[PET-OMat-S (machine-learned potential)] tetragonal KLiHfN2 in P-4m2: VRH shear modulus G = 24.21 GPa, aggregate Young's modulus Y (VRH) = 63.86 GPa, elastic stiffness constant C11 = 139.5 GPa, elastic stiffness constant C12 = 62.27 GPa, elastic stiffness constant C13 = 21.52 GPa, elastic stiffness constant C33 = 77.84 GPa
[MACE-MPA-0 (machine-learned potential)] monoclinic PtAgAu2 in P2/m: VRH shear modulus G = 34.53 GPa, aggregate Young's modulus Y (VRH) = 95.84 GPa, VRH Poisson's ratio = 0.388, longitudinal wave speed cL in a polycrystal = 3.351 km s⁻¹, transverse sound velocity vt of the polycrystalline aggregate = 1.436 km s⁻¹, elastic-constant Debye temperature TD = 186.9 K